PBEsol predicts that neutral Va_Cu in Zr2CuSb3 in P-4m2 (24-atom supercell) has an electronic DOS in a window of about ±0.4 eV centered on the Fermi energy of 0.563 states/eV per atom. r2SCAN+rVV10 gives Co2ScLaGeSi in Imm2 an electronic DOS in a window of about ±0.4 eV centered on the Fermi energy of 0.537 states/eV per atom. r2SCAN+SOC predicts that neutral Ge_i in Ba5Ge2Bi in I4/mcm (32-atom supercell) has an electronic DOS in a window of about ±0.4 eV centered on the Fermi energy of 0.415 states/eV per atom. PBEsol predicts that Cr substituting for Nb (next to 5 Au and 9 Nb) in Nb3Au2 in I4/mmm (1 in 15) has an electronic DOS in a window of about ±0.4 eV centered on the Fermi energy of 0.673 states/eV per atom, a spin polarization near E_F of 0.77 %, a cell spin magnetic moment of 1.5 Bohr magnetons and a highest spin moment of any atom of 1.996 Bohr magnetons.